Simulation summary

At the r2SCAN level, alpha-PbO2-type GeO₂ (No. 60) shows a computed hydrostatic band-gap deformation potential (∂E_g/∂ ln V) of -14.46 eV, a bandgap shift per unit pressure of 55.1 meV per GPa and a computed derivative of the smallest direct bandgap with respect to ln V of -14.46 eV.
According to HSE06, AgCd₂AlSe₄ (No. 121) has a computed smallest valence-to-conduction band separation at the same k-point of 1.82 eV.